pristine (-111) facet of m-ZrO2, surface Zr atom (bonded to 6 O, and to C of the adsorbate; 0.8 Å below the adsorbate-free surface's top heavy atom) beside intact adsorbed InMe3, areal coverage of 0.75 per square nanometer; r²SCAN ΔSCF on r²SCAN+rVV10 geometries (remark: its lab check passed, but had no case like this; its calibration, in a metal, may not carry over; less sure for a transition metal in a compound); core-level Zr 3d5/2 binding energy (from the vacuum level of the adsorbate-free surface, calibrated to one measured line) 186.78 eV
amorphous HfO2 with 6.7 OH groups/nm², Zr atom (in C9H17N2Zr; bonded to 2 N and 5 C, and to 2 O of the surface) of the adsorbed product of the step O-H* + ZrCp(NMe2)3 → O-Zr(C5H5)(NMe2)2* + HNMe2, areal coverage of 0.84 per square nanometer; r²SCAN ΔSCF on r²SCAN+rVV10 geometries (remark: its lab check passed, but had no case like this; one small patch, and a learned potential made the glass; its calibration, in a metal, may not carry over; the product may have lower forms; less sure for a transition metal in a compound); core-level Zr 3d5/2 binding energy (from the vacuum level of the adsorbate-free surface, calibrated to one measured line) 185.45 eV